First-principles data

single Cl atom inserted into amorphous Ti42Si8N50, average over simulation cells, zero-point energy not included
functional: DFT-r2SCAN
remark: not checked against measurements; a most stable site has a host atom moved to another place, and a lower one may have been missed; the glass itself settled at a site, which makes this unsure; a site's energy may be too low, if the glass itself settled; a learned potential made the glass
solution energy at the most stable site (per atom, from Cl2 gas): -2.04 eV

amorphous GaZnO_x (Ga/Zn = 2/1), Ga atom (bonded to 5 O; 3.55 Å from the defect) at an O vacancy with one H 3.5 Å away (charge -1; as H on metal; the missing O was bonded to 2 Ga and 1 Zn; the metals nearest to the vacant site are Ga at 1.3 Å, Ga at 1.8 Å, Zn at 2.1 Å, Ga at 3.2 Å and Ga at 3.5 Å)
functional: LAK on r²SCAN geometries
remark: such values missed their lab check; a learned potential made the glass; metals trap two of the electrons
quadrupole coupling C_Q of ⁷¹Ga: -23.7 MHz

shorted FeCAP made of (111)-oriented Pca21 HfO2 and Ru(0001) electrodes, 6 cation planes thick, hcp Ru strained to fit the film, abrupt single-domain model, polarization counted from cubic fluorite, polarized from bottom to top, with one O vacancy just above cation plane 4 from the bottom (by its place in the cubic fluorite), on a site that is threefold in the bulk, one per 45 Å², neutral cell
functional: r²SCAN+rVV10
remark: not checked against measurements; the defect may be spread over several sites
distance from the emptied site to the nearest O (after relaxation): 1.72 Å
distance from the emptied site to the nearest Hf (after relaxation): 2.07 Å

the product complex of the gas-phase ligand exchange NbI5 + Al(C2H5)3 → Nb(C2H5)I4 + Al(C2H5)2I, singlet
functional: PW6B95-D3(BJ)//ωB97X-D3(BJ)
remark: not checked against measurements
enthalpy at 298 K relative to the separated reactants: -129.5 kJ/mol